According to r2SCAN+rVV10, the reaction Ru(cymene)(chd) → C16H21Ru* + H* (by C-H scission; Ru(cymene)(chd) = (1,3-cyclohexadiene)(p-cymene)ruthenium) on bare Ru(0001) (1.01 nm² cell) (remark: crowded by its periodic images) has a dTS(C–H) of the bond cleaved in the reaction of 1.29 angstrom and a lower limit on the imaginary-mode wavenumber at the TS of 56 cm⁻¹.

At the r2SCAN+rVV10 level, the etch step (*O)3SiCl + HCl(g) → (*O)2SiCl2 + *OH (HCl breaking the Si-O back bond) on α-cristobalite SiO₂ cut along the (101) plane and hydroxylated to 4.9 Q³ Si–OH groups per nm² (cell area 1.63 nm²) shows an energy of the highest occupied state of the initial slab, referenced to vacuum of -8.23 eV, a vacuum-referenced lowest unoccupied eigenvalue of the slab prior to the step of -1.58 eV and a μ⊥(TS) − μ⊥(initial surface) per cell, positive toward the vacuum of -0.11 e Å.

According to B2GP-PLYP-D3(BJ)//ωB97X-D3(BJ), the gas-phase dissociation IrCp(CO)(PF3) → IrCp(PF3) + CO (remark: not checked against measurements; a ground state's spin is unsure) has a bond strength (BDE, 0 K) of 3.36 eV.

According to r2SCAN-D4//ωB97X-D3(BJ), the electron-induced gas-phase heterolytic cleavage of TiCl₃(OCH₂CF₃) to TiCl₃⁻ and OCH₂CF₃⁺ with rearrangement of the cation (remark: not checked against measurements) has a thermochemical onset at 0 K of 10.24 eV.

At the RPBE-D3//r2SCAN+rVV10 level, SiHMe3 adsorbed on amorphous InGaZnO4 with 6.9 OH per nm² (coverage 0.86 per nm², intact) (remark: not checked against measurements; one small patch, and a learned potential made the glass; the surface is metastable, as it has a lower form) shows an adsorption energy, defined as E(adsorbate/surface) − E(surface) − E(free adsorbate) of -0.69 eV.

At the r²SCAN level, an In atom (bonded to 6 O; to 5 O without the defect; 2.76 Å from the defect) at interstitial H (charge -1; as a hydroxyl; nearest metals In at 2.8 Å, In at 2.8 Å, In at 2.9 Å, In at 3.0 Å and In at 3.1 Å) in amorphous 2:1:1 indium-gallium-zinc oxide (remark: not checked against measurements; a learned potential made the glass; it may ionize in a larger cell; metals trap two of the electrons, and in HSE06 such forms are almost never as stable as charge +1; includes a lasting rearrangement of the glass; without the cell's charged background, about 0.2 eV higher per unit of positive charge; with the core hole its sign may differ) shows an initial-state contribution to the In 1s binding energy shift from the average over In atoms in the defect-free film of 0.47 eV and an In 1s BE shift (initial state only, same atom, defective minus pristine) of -0.29 eV.

According to r2SCAN ΔSCF on r2SCAN+rVV10 geometries, a C atom (bonded to H, C and N; one of 2 alike) of intact adsorbed 1,3-dimethylimidazol-2-ylidene on Cl/Si(100)-(2×1) (1 ML, one Cl per dimer atom) (θ = 0.85 nm⁻²) (remark: not checked against measurements; a bond of the surface opens; less sure, as electrons probably drifted into a level that the hole pulls down) has a core-level C 1s binding-energy shift (relative to C bonded to H, C and N in gaseous IMe) of 0.95 eV and a final-state (screening) part of the C 1s shift (relative to C bonded to H, C and N in gaseous IMe) of -1.56 eV.

At the r2SCAN+rVV10 level, the reaction N-H* + Ru(EtCp)2 → N-Ru(EtCp)* + EtCpH (Ru(EtCp)2 = bis(ethylcyclopentadienyl)ruthenium) at a full inhibitor layer of pivalic acid (bound by tBuCOOH + NH2* → C5H9O2* + NH3; 3.4 per nm²), less one molecule per cell, on a-Si₃N₄ slab terminated by NH₂ (4.3 nm⁻²) and NH (4.3 nm⁻²) (surface cell area 1.16 nm²) (remark: one patch of a glass that a learned potential made; the slab has a lower form) shows a q_Bader of the reacting N atom at the transition state of -1.59 e, a q_Bader of the reacting H atom at the transition state of 0.34 e, a q_Bader of the reacting Ru atom at the transition state of 0.77 e and a q_Bader of the reacting C atom at the transition state of -0.13 e.

At the HSE level, missing O atom with H added, near the boundary of amorphous Al₂O₃ on amorphous InGa₃Zn₂O₈ (distance from interface 1 into the amorphous InGa₃Zn₂O₈: 1.1 Å) (remark: one site in one model; the passivant doesn't stay bonded at the defect) shows a net spin polarization N↑ − N↓ in charge state +3 of 0.00 Bohr magnetons, a nearest-neighbor distance of the H atom, to O, charge state +3 of 0.980 angstrom and an intrinsic atomic orbital (IAO) partial charge of H in charge state +3 of 0.37 e.

At the HISS level, interstitial O in amorphous In-Ga-Zn oxide (In:Ga:Zn = 3:2:1) (at a site where it rests at charge 0 as a peroxide ion, with O bonded to Ga at 1.94 Å, Ga at 2.00 Å, and O bonded to Zn at 1.97 Å, Zn at 2.35 Å, Fermi level at the conduction band minimum, against ½O2) (remark: a learned potential made the glass; not checked against measurements, and a related check on crystals missed; a single hole may be bound too weakly; one site in one model) shows an energy of formation for charge state -1 of -0.04 eV.

At the harmonic transition-state theory on rev-vdW-DF2 level, Hacac* → acac* + H* on the Ir(211) surface (Hacac: acetylacetone (enol), acac: acetylacetonate) (remark: this method missed its lab check on barriers) shows a log10 of the rate constant of the forward reaction in s⁻¹ at 200 °C of 7.5, a log10 of the rate constant of the forward reaction in s⁻¹ at 300 °C of 8.5, a log10 of the rate constant of the forward reaction in s⁻¹ at 400 °C of 9.2, a log10 of the reverse rate constant in s⁻¹ at 300 °C, per site at unit coverages of 1.8 and a log10 of the reaction probability per gas-surface collision at 300 °C of 0.0.

According to optB88-vdW//rev-vdW-DF2, Rh(C5H7O2)2 adsorbed on the (211) facet of Rh (acac: acetylacetonate) (remark: the same calculation in rev-vdW-DF2 missed its lab check) has an E_f (vs. Rh(s), CH₄(g), H₂O(g), H₂(g)) of 7.65 eV.

At the r2SCAN+rVV10 level, a surface Mo atom (bonded to O and 10 Mo, and to F of the adsorbate; 1.1 Å below the adsorbate-free surface's top heavy atom) beside intact adsorbed HF on Mo(110), with half a layer of O in threefold hollows (2×1) (coverage 0.89 per nm²) (remark: at best metastable, as a reacted form is lower) shows an interatomic distance between bonded Mo and O atoms of 2.15 angstrom, a smallest bond length d(Mo–Mo) of 2.58 angstrom, a largest bonded Mo–Mo distance of 3.21 angstrom and a Mo(surface)-F(adsorbate) bond distance of 2.39 angstrom.

According to rev-vdW-DF2, the reaction Al(dmap)(CH3)2* → Al(CH3)2* + dmap* on Al/Ni-terminated NiAl(110) (dmap: 1-dimethylamino-2-propoxide) (remark: DFT didn't follow the whole path) has a length of the breaking Al-N bond in the transition state of 4.07 angstrom, an imaginary frequency of the transition state (magnitude, rigid slab) of 67 cm⁻¹, a net atomic Bader charges summed over the adsorbate in the transition state of -0.39 e and a change in forward activation energy on including zero-point energy of -0.05 eV.

At the ωB97M-V//ωB97X-D3(BJ) level, dissociative ionization of gas-phase N₂O by electron impact to give N₂⁺ + O + 2e⁻ (parent molecule: nitrous oxide) (remark: unsure, as CCSD(T) disagrees) shows a thermochemical onset at 0 K of 17.58 eV.

According to PBE0-D3(BJ)//ωB97X-D3(BJ), the electron-induced ionization and fragmentation of an isolated Zn(OSiH₃) molecule into atomic zinc and a rearranged SiH₃O⁺ ion (2 outgoing electrons) (remark: not checked against measurements) has a thermochemical onset at 0 K of 8.28 eV.